Crystal, Space group, Theory, Remark, Result
Zr3GeO8, P-43m, MACE-MPA-0 (machine-learned potential), -, longitudinal acoustic velocity (polycrystalline average) 7.621 km/s; aggregate shear-wave velocity V_S 3.740 km/s; Debye temperature from elastic wave velocities 558.1 K
BeAgVO4, I-4, MN15-L, doubtful, CBM effective mass 1.98 m_e
Cs2AuCl, R-3m, r2SCAN, -, softest optical mode frequency at q = 0 (negative if unstable) 46.32 cm⁻¹
In2PAs, P3m1, r2SCAN+D3(BJ), -, theoretical energy band gap 0.50 eV